Simulation summary

Pb2SrO2Te in P2_1/m, No. 11 by r²SCAN+rVV10 -> volume 24.5 Å³/atom
PuTlCl5 in C2/c, No. 15 by r²SCAN+rVV10 -> volume 29.3 Å³/atom
Au7Ag2 in P-31m, No. 162 by DFT-r2SCAN -> volume 17.5 Å³/atom
KTlGeS3 in C2/m by r²SCAN+rVV10 -> volume 27.1 Å³/atom
Ga5Zn2Ag12 in C2/m, No. 12 by DFT-r2SCAN -> volume 17.0 Å³/atom
PtCoTi2 in P2/m, No. 10 by DFT-r2SCAN -> volume 14.4 Å³/atom
Co10HfSc in Pmmm, No. 47 by DFT-r2SCAN -> volume 12.9 Å³/atom
TiP4O12 in C2/c, No. 15 by DFT-r2SCAN -> volume 12.6 Å³/atom
SnIn2Pt3Y3 in Amm2, No. 38 by DFT-r2SCAN -> volume 21.6 Å³/atom
SnU3Tl3S8 in R-3m, No. 166 by r²SCAN+rVV10 -> volume 28.1 Å³/atom
CdLi2I4 in I-4, No. 82 by r²SCAN+rVV10 -> volume 35.6 Å³/atom
NiSe2O6 in P2_1/c, No. 14 by r²SCAN+U -> volume 13.0 Å³/atom
TlPdBr3 in C2/c by r²SCAN+rVV10 -> volume 30.0 Å³/atom
Ca3Cu9Al2 in Immm by DFT-r2SCAN -> volume 17.1 Å³/atom
CrFe2Ir in I-4m2 by DFT-r2SCAN -> volume 13.0 Å³/atom
AuCuCsS2 in Cmme, No. 67 by r²SCAN+rVV10 -> volume 24.8 Å³/atom
Na2PdS2 in Immm by DFT-r2SCAN -> volume 19.7 Å³/atom
Nb6InTe3Se5 in P-6, No. 174 by DFT-r2SCAN -> volume 21.9 Å³/atom
ScRh2Sn in Fm-3m by DFT-r2SCAN -> volume 16.4 Å³/atom
AlNi7Sb2P2 in I4/mmm, No. 139 by DFT-r2SCAN -> volume 14.4 Å³/atom
Ir3Ag2O8 in C2/m, No. 12 by DFT-r2SCAN -> volume 13.1 Å³/atom
NpBrCl4 in P-1 by r²SCAN+rVV10 -> volume 30.2 Å³/atom
Co7Ge in Pmm2, No. 25 by DFT-r2SCAN -> volume 11.0 Å³/atom
YAu2Sb in R3m by DFT-r2SCAN -> volume 24.2 Å³/atom
Ba2YCu2CoO7 in Pmmm by r²SCAN+U -> volume 13.4 Å³/atom
Na2MoF5 in C2/c by r²SCAN+U -> volume 14.3 Å³/atom
ZnAu6Ni in P4/mmm, No. 123 by DFT-r2SCAN -> volume 16.2 Å³/atom
Pt3Hg2O8 in R-3m, No. 166 by DFT-r2SCAN -> volume 13.4 Å³/atom
CsBBr4 in Cmcm, No. 63 by r²SCAN+rVV10 -> volume 39.2 Å³/atom
BaSn2P2 in R-3m by r²SCAN+rVV10 -> volume 27.4 Å³/atom
Co4Ho3Ge13 in Pm-3n, No. 223 by DFT-r2SCAN -> volume 16.5 Å³/atom
Ca5Zn6 in Cmmm by DFT-r2SCAN -> volume 24.9 Å³/atom